NaNbS6(021) slab (Cmcm) by r2SCAN (remark: perhaps lowered by a distortion) → surface energy σ 0.05 J/m²
TaMo7N12 (Cm), (11-3) surface by r2SCAN → surface energy σ 2.16 J/m²